Within DFT (PBE), Ti2V8MnBi5 (I422) is found to have a magnetic moment per atom of 0.06 μB per atom.
ScGa₂Al₃N₆ (No. 156) was studied in DFT (PBE), where its static dielectric constant ε0 equals 10.4.